antiperovskite Ca3TlN was studied in DFT-r2SCAN, where its net magnetic moment μ equals 0.00 μB per atom.
Within DFT-r2SCAN, TaWB2 (Pmc2_1, #26) is found to have a cell volume per atom of 10.8 Å³/atom.
Within r2SCAN+rVV10, the (120) surface of MgGa2SiAs4 (Pmn21) is found to have a surface energy σ of 0.77 J/m².
Within perturbation theory (r2SCAN), In2Ga2SiTe4 (C2, #5) (temperature: 600, bands: hse06, carriers: electrons, doping: 19) is found to have an ε∞ (AMSET input) of 10.0.
Within AMSET (on r2SCAN's bands), IrPSe (P2_13, #198) (wavelength: 430, thickness: 400, diameter: 20, bias: 0.8, gap: HSE06, bands: semilocal) is found to have an electron mobility in the photodiode of 306.3 cm² V⁻¹ s⁻¹ and a hole drift mobility in the photodiode of 237.4 cm² V⁻¹ s⁻¹.
La4NdO3 (P6_3/mmc, #194) was studied in DFT-r2SCAN (remark: 4f moments left out), where its maximum atomic magnetic moment μ_max equals 0.38 μ_B, its magnetization equals 0.05 T, its absolute value of the spin polarization at EF equals 5 % and its energetic preference for ferromagnetism over the lowest-lying alternative ordering equals 21 meV per magnetic atom.
Within DFT-r2SCAN, Ba3Si4C2 (Ibam, #72) is found to have a net magnetic moment μ of 0.00 μB per atom.
niobium tetrafluoride (I4/mmm, #139) was studied in DFT-HSE06, where its calculated band gap Eg equals 2.47 eV.
V5B6 (Cmmm, #65) was studied in linear response in r2SCAN, where its electron-phonon coupling constant λ equals 0.24.
Within DFT-r2SCAN, MoRe3Si4 (R3, #146) is found to have a cell volume per atom of 13.7 Å³/atom.
Nb2MoSe (P4/nmm) (spin-orbit: if heavy) was studied in r2SCAN with the coupling to phonons, where its Sommerfeld coefficient γ (r2SCAN, SOC-corrected where applicable) equals 16.32 mJ/(mol K²).
GaSbS4 (103) (I-4, #82) was studied in r2SCAN+rVV10 (remark: perhaps lowered by a distortion), where its surface energy σ equals 0.44 J/m².
AlTeI (Pbca, #61) was studied in DFT-HSE06, where its formation energy equals -0.70 eV per atom.
Within Meep, on r2SCAN+rVV10, MgHg2In6P5S4 (I-4m2, #119) is found to have a dense L/S contrast of the mask of 94.8 % and a mask's best-focus shift between two pitches of 7.1 nm.
Within DFT-r2SCAN, Cs4Hg3ZnGa4Te12 (C2/c) is found to have a formation energy of -0.70 eV per atom.
Within DFT-r2SCAN, BaTb2PdO5 (Pnma) is found to have a ρ of 8.17 g/cc and a decomposition energy (negative if stable) of 23 meV/atom.
Zn2NI (Pbca, #61) was studied in r2SCAN+rVV10, where its cell volume per atom equals 19.5 Å³/atom.
PtIrSiPS2 (P21) (temperature: 300) was studied in Boltzmann equation in PET-MAD, on a structure that the potential relaxed and DFT didn't, where its MLIP-BTE fraction of phonon thermal conductivity arising from intermode tunneling at 300 K equals 0.12 %, its MLIP-BTE ratio of four-phonon to total scattering for heat-conducting modes at T = 300 K equals 4.0 %, its phonon mean-free-path at a normalised accumulated thermal conductivity of 0.5 at 300 K (Peierls–Boltzmann equation, ML interatomic potential) equals 222.0 nm, its κph(300 K) along a from Boltzmann transport with a machine-learned force field equals 37.87 W m-1 K-1, its lattice contribution to the thermal conductivity along b at 300 K (Boltzmann transport, ML interatomic potential) equals 39.21 W m-1 K-1 and its MLIP-based BTE lattice thermal conductivity along c at 300 K equals 38.66 W m-1 K-1.
In2SnTe3 (P-3m1, #164) was studied in r2SCAN+rVV10, where its net magnetic moment μ equals 0.00 μB per atom.
Within Meep, on r2SCAN with the gap of HSE06, MgHf2Co2CuSb3 (P3m1) is found to have a 365 nm extinction ratio as a wire-grid polarizer of 52.4 dB and an optical transmission through the wire-grid polarizer (WGP) at 365 nm of 59 %.
Within r2SCAN with the coupling to phonons, Ti4VC5 (I4/m) (spin-orbit: if heavy) is found to have a Sommerfeld coefficient γ (r2SCAN, SOC-corrected where applicable) of 8.73 mJ/(mol K²).
CsCN3 (P-1, #2) was studied in DFT-HSE06, where its formation energy equals -0.14 eV per atom.
Within r2SCAN+rVV10, ScAgCd (110) (I4mm, #107) is found to have a surface energy σ of 1.07 J/m².
Within r2SCAN+U, CsTi2V3O12 (R-3c, #167) is found to have a G-modulus of 44 GPa and a modulus of elasticity of 113 GPa.